Simulation summary

orthorhombic CeNi₆Si₂ (Cmcm) | r2SCAN | net magnetization: 0.0 μB per atom
tetragonal Bi₂BrHoO₄ (P4/mmm) | r2SCAN+rVV10 (remark: 4f moments left out) | net magnetization: 0.0 μB per atom
orthorhombic BaBr₃Tl (Pnma) | HSE06 | calculated energy band gap: 4.7 eV
monoclinic EuO₅SiZr (C2/c) | r2SCAN | ΔE_f: -3.4 eV atom⁻¹